Calculated properties

## wurtzite AlN alloyed with Ca and Si at 8.33% and 8.33% of the cation sites, respectively, (0001) film, in-plane biaxial strain 0%, a single quasi-random Al40Ca4Si4N48 configuration
DFT (LDA) results
remark: not checked against measurements
unit-cell dimension a: 3.124 Å
unit-cell edge c: 4.999 Å

## wurtzite-type Al0.67Sc0.33N with lanthanum substituted on 8.33% of the cation sites, (0001) film, in-plane biaxial strain 0%, a single quasi-random Al28Sc16La4N48 configuration
DFT (LDA) results
remark: not checked against measurements
unit-cell dimension a: 3.308 Å
unit-cell edge c: 5.024 Å

## B2 Mg0.5Hg0.5
RPBE results
length of lattice vector a: 3.552 Å
observed: a = 3.449 Å (CsCl type)

## wurtzite-type Al0.67Sc0.33N with lanthanum substituted on 4.17% of the cation sites, stress-free, Al30Sc16La2N48 SQS supercell, one configuration
r2SCAN+rVV10 results
remark: not checked against measurements
unit-cell dimension a: 3.297 Å
unit-cell edge c: 5.040 Å

## layered hexagonal (held flat) AlN with Lu on 16.7% of the cation sites, stress-free, one quasi-random Al40Lu8N48 cell
r2SCAN+rVV10 results
remark: not checked against measurements
unit-cell dimension a: 3.383 Å
unit-cell edge c: 4.308 Å

## held-flat layered hexagonal Ga0.75Sc0.25N with 6.25% O substituting on the anion sublattice and 2.08% charge-compensating vacancies on the cation sublattice, stress-free, Ga35Sc12N45O3 SQS supercell, one configuration
DFT (LDA) results
remark: not checked against measurements
unit-cell dimension a: 3.390 Å
unit-cell edge c: 4.507 Å

## Y–Si co-doped polar o-phase ZrO2 (Pca2_1) with Y on 6.25% and Si on 3.12% of cation sites, compensated by vacancies on 1.56% of O sites, stress-free, Zr29Y2SiO63 SQS supercell, one configuration
DFT (LDA) results
remark: not checked against measurements
unit-cell dimension a: 5.207 Å
lattice parameter b: 5.031 Å
unit-cell edge c: 5.053 Å

## cubic (B1) AlN with 18.8% Zn on the cation sublattice and 6.25% compensating vacancies on the N sublattice, stress-free, Al39Zn9N45 SQS supercell, one configuration
DFT-PBEsol results
remark: not checked against measurements
unit-cell dimension a: 4.107 Å

## wurtzite-type Al0.67Sc0.33N with gallium substituted on 33.3% of the cation sites, stress-free, Sc16Al16Ga16N48 SQS supercell, one configuration
DFT-HSE06 results
remark: not checked against measurements
unit-cell dimension a: 3.280 Å
unit-cell edge c: 5.110 Å

## polar orthorhombic (Pca21) HfO2 with Y on 6.25% of the cation sites, Gd on 6.25% of the cation sites and compensating vacancies on 3.12% of the O sites, stress-free, one quasi-random Hf28Y2Gd2O62 cell
r2SCAN+rVV10 results
remark: not checked against measurements
unit-cell dimension a: 5.252 Å
lattice parameter b: 5.060 Å
unit-cell edge c: 5.113 Å

## a (001) superlattice of rutile TiO2 and ZrO2, 2 and 1 cation planes in turn, stress-free, space group Cmcm, the ideal rutile cell's axes a ≤ b
DFT (LDA) results
remark: not checked against measurements; the rutile cell can't hold a distortion that may lower it
length of lattice vector a: 4.638 Å
b: 4.638 Å
cell parameter along the c axis: 3.024 Å
V/Z: 32.52 Å^3

## perovskite SrZrO3 with 6 Ca for Sr in 8 formula units, one quasi-random cell, stress-free, space group P21/m, pseudocubic axes a ≤ b ≤ c
r2SCAN+rVV10 results
remark: not checked against measurements
length of lattice vector a: 4.020 Å
b: 4.027 Å
cell parameter along the c axis: 4.033 Å
V/Z: 65.28 Å^3
mean metal–anion–metal bridging angle between octahedra: 147.3 degrees
max(abs(α − 90°), abs(β − 90°), abs(γ − 90°)): 1.6 degrees